Fe3Ge (Pm-3m), Sb_Ge, 1 in 8 / N12 (remark: doubtful) / net spin magnetization integrated over the cell: 48.7 Bohr magnetons
Be2MgTe3 (Cc), Au_Be (site 1 of 2), 1 in 12 / MS1 / net spin magnetization integrated over the cell: 0.914 Bohr magnetons / maximum local spin moment: 0.148 Bohr magnetons
CrI3 (P-31m), neutral Cr vacancy, 24-atom cell / r2SCAN+rVV10 / net spin magnetization integrated over the cell: 12 Bohr magnetons / maximum local spin moment: 3.146 Bohr magnetons
AlGaSb2 (C222), V_Sb[0] (site 1 of 2), 24-atom cell / DFT-PBEsol (remark: doubtful: the moment doesn't fit the electron count, so bands are partly filled on this k-mesh) / net spin magnetization integrated over the cell: 0.770 Bohr magnetons / maximum local spin moment: 0.077 Bohr magnetons
beta-gallium sesquiselenide, Ni_Ga (site 2 of 2), 1 in 12 / DFT-r2SCAN / net spin magnetization integrated over the cell: 3 Bohr magnetons / maximum local spin moment: 1.424 Bohr magnetons
molybdenum(VI) nitride trichloride (P-1), V_Cl[0] (site 4 of 6), 40-atom cell / rVV10 / net spin magnetization integrated over the cell: 1 Bohr magnetons
Ti2HfGeO8 (Cm), Bi_Ti (5-fold site), 1 in 6 / AM05 / net spin magnetization integrated over the cell: 1 Bohr magnetons / maximum local spin moment: 0.178 Bohr magnetons
Nb2TiMgO8 (C2), V_Nb[0] (4-fold site), 24-atom cell / r2SCAN+D3(BJ)-ATM / net spin magnetization integrated over the cell: 5 Bohr magnetons / maximum local spin moment: 1.172 Bohr magnetons